formula, symmetry, theory, transmittance of daylight through a film 200 nm thick [%], plasmonic quality −ε1/ε2 at 555 nm, reflectance at 555 nm [%], contrast of the reflectance between polarisations at 555 nm [points]
Hf1 Mg2 N6 Zr3, P6₃/mmc, r2SCAN, 0.00, 0.18, 45, 29
La6 O26 Sr21, Fm3̄m, r2SCAN, 21, 0.00, 4, 0